Compound & Symmetry & System & Method & Lowest optical phonon at the zone centre (negative if imaginary) [cm⁻¹] \\
\hline
Ta3PdIr2 & P4/mmm & - & MACE-MPA-0 (machine-learned potential) & 56.51 \\
Ti2Ru3Ni2Al3 & P4mm & - & PET-OMat-S (machine-learned potential) & 72.62 \\
InGa2Al2P5 & I-4m2 & -1.5% biaxial strain in the (001) plane & PBEsol & 67.43 \\
Nb8CuNi3Ag12 & R-3m & - & PET-OMat-S (machine-learned potential) & -59.97 \\
NiZn2Ga & P63/mmc & - & PET-OMat-S (machine-learned potential) & 71.12 \\
Sn7SSe5Te & R3m & - & PET-OMAD-S (machine-learned potential) & 20.23 \\
ordered Hg0.6Zn0.4S & I-4m2 & - & MACE-MPA-0 (machine-learned potential) & 18.37 \\
UReB3 & P63/mmc & - & MACE-MPA-0 (machine-learned potential) & 107.0 \\
Fe2Co3Mn4 & C2/m & - & SevenNet-0 (machine-learned potential) & 90.62 \\
Ti2TaRu & Ama2 & - & SevenNet-0 (machine-learned potential) & 43.16 \\
Sc4NbGa3 & I4/mmm & - & MACE-MPA-0 (machine-learned potential) & 80.84 \\
C2H6O6 & P21/c & at a pressure of 6 GPa & rVV10 & 60.35 \\